Bi2Hf3Sb in Cmcm, (0 4 1) slab; r²SCAN+rVV10; surface energy σ 1.14 J m⁻²
TbZn in Pm-3m, (210) surface; GGA-PBEsol; surface energy σ 1.32 J m⁻²
C6H14N4 in C2/c, (3 1 -1) slab; r²SCAN+rVV10; surface energy σ 0.13 J m⁻²
Hf6Fe5Cu in Immm, (101) surface; r²SCAN; surface energy σ 2.40 J m⁻²
Zn2Ti Laves phase, (10-10) slab; r²SCAN; surface energy σ 1.79 J m⁻²
cesium magnesium trichloride (CsMgCl3) in P63/mmc, (10-10) slab; r²SCAN+rVV10; surface energy σ 0.21 J m⁻²
Fe2CoAl2B2 in Cmmm, (061) surface; r²SCAN; surface energy σ 2.11 J m⁻²
ZrNiPb in F-43m, (100) surface, no spin; r²SCAN; surface energy σ 1.75 J m⁻²
Si2BP in I-42d, (2 1 1) slab; r²SCAN+rVV10 (remark: may be polar); surface energy σ 1.97 J m⁻²
strontium hydroxide chloride (Sr(OH)Cl) in P63mc, (20-21) slab; r²SCAN; surface energy σ 0.48 J m⁻²
RhMgSb in F-43m, (1 0 0) slab; r²SCAN; surface energy σ 1.21 J m⁻²
tetraphosphorus decasulfide (P4S10) in P-1, (1 1 -1) slab; r²SCAN+D4; surface energy σ 0.11 J m⁻²